Simulation summary

compound, space group, system, theory, remark, E_vac − E_F [eV]
(11-20)-oriented PbMn2O6 surface, P-31m, film thickness 4.9 Å, LDA, not the ground state, 6.02
(110)-oriented FePt2Zn surface, P4/mmm, film thickness 7.8 Å, PBEsol, -, 5.02